C2H6N4Se2 (P2_1/c), at 4.5 GPa | r²SCAN+D3(BJ)-ATM (remark: doubtful) | hole mass (harmonic mean over directions): 1.460 m_e
Cu4IrNb (F-43m) | PBEsol | Poisson's ratio (Hill average): 0.311 | longitudinal speed of sound in a polycrystal: 5.483 km/s | transverse speed of sound in a polycrystal: 2.872 km/s | elastic Debye temperature: 412.4 K
Mg2ZrSnO6 (R3) | TPSS | volume: 11.5 Å³/atom
C12H12N2Te2 (P-1), +3% uniaxial strain along [001] | r²SCAN+D3(BJ) | hole mass (harmonic mean over directions): 1.384 m_e | energy relative to the unstrained cell: 0.279 meV/atom | uniaxial stress, positive in tension: 0.286 GPa